Calculated properties

## ordered Ba0.5Sr0.5Ti0.5Hf0.5O3 in I-4, under biaxial strain of +2% in the (110) plane, other dimensions fixed
GGA-PBEsol results
energy relative to the unstrained cell: 12.48 meV/atom
mean in-plane stress, positive in tension: 7.497 GPa

## B2NP in R3m, -2% biaxial strain in the (0001) plane
PET-MAD-S 1.6 (machine-learned potential) results
energy relative to the unstrained cell: 11.25 meV/atom
mean in-plane stress, positive in tension: -10.31 GPa

## Cu2CoPtAl4 in Cmmm, under biaxial strain of +1% in the (100) plane
MACE-MPA-0 (machine-learned potential) results
remark: doubtful: it relaxed to a cell whose proportions differ from the given one's by over 8%
energy relative to the unstrained cell: 0.599 meV/atom
mean in-plane stress, positive in tension: 0.726 GPa

## Na2Be2O3 in P21/c, sheared by +3.38% between the [001] and [010] axes
r²SCAN results
energy relative to the unstrained cell: 2.824 meV/atom
shear stress: 2.998 GPa

## SnPb2SeTe2 in P-3m1, under uniaxial strain of +2.4% in the [11-20] direction, other dimensions fixed
GGA-PBEsol results
energy relative to the unstrained cell: 4.509 meV/atom
uniaxial stress, positive in tension: 1.924 GPa

## AlBNAs in P-6m2, -0.5% biaxial strain in the (0001) plane
PET-OMat-S+D3(BJ) (machine-learned potential) results
energy relative to the unstrained cell: 1.280 meV/atom
mean in-plane stress, positive in tension: -2.711 GPa

## ordered ZnS0.2Se0.6Te0.2 in Imm2, under biaxial strain of +1.6% in the (001) plane, other dimensions fixed
RPBE results
energy relative to the unstrained cell: 4.121 meV/atom
mean in-plane stress, positive in tension: 1.542 GPa

## Hf2CN in P4/mmm, under biaxial strain of +2% in the (100) plane
PET-MAD-S 1.6 (machine-learned potential) results
energy relative to the unstrained cell: 13.95 meV/atom
mean in-plane stress, positive in tension: 9.063 GPa

## YSc2In2N5 in R-3m, under biaxial strain of -0.8% in the (0001) plane
PET-OMAD-S (machine-learned potential) results
energy relative to the unstrained cell: 1.991 meV/atom
mean in-plane stress, positive in tension: -3.264 GPa

## beta-brass (CuZn), under biaxial strain of -3.6% in the (110) plane
SevenNet-l3i5 (machine-learned potential) results
energy relative to the unstrained cell: 18.63 meV/atom
mean in-plane stress, positive in tension: -7.149 GPa

## ordered CuGa0.5Al0.5O2 in P-3m1, under biaxial strain of +3% in the (0001) plane
r²SCAN results
energy relative to the unstrained cell: 18.32 meV/atom
mean in-plane stress, positive in tension: 8.900 GPa

## Ti4CN3 in P4/mmm, under uniaxial strain of +2% in the [001] direction, other dimensions fixed
PET-OMAD-S (machine-learned potential) results
energy relative to the unstrained cell: 6.143 meV/atom
uniaxial stress, positive in tension: 9.907 GPa

## Cu, under biaxial strain of +2% in the (001) plane, other dimensions fixed
GFN1-xTB (tight binding) results
energy relative to the unstrained cell: 5.311 meV/atom
mean in-plane stress, positive in tension: 2.758 GPa

## Na2Mg5Sn3 in I4/mmm, under biaxial strain of +1.5% in the (001) plane
MACE-MPA-0 (machine-learned potential) results
energy relative to the unstrained cell: 0.707 meV/atom
mean in-plane stress, positive in tension: 0.269 GPa

## AcH2 in Fm-3m, -2.25% uniaxial strain along [111], other dimensions held
SevenNet-l3i5 (machine-learned potential) results
energy relative to the unstrained cell: 1.425 meV/atom
uniaxial stress, positive in tension: -1.349 GPa

## ordered Ge0.5Si2.5N4 in Pm, sheared by +3.38% between the [001] and [010] axes
PET-OMAD-S+D3(BJ) (machine-learned potential) results
energy relative to the unstrained cell: 3.114 meV/atom
shear stress: 2.773 GPa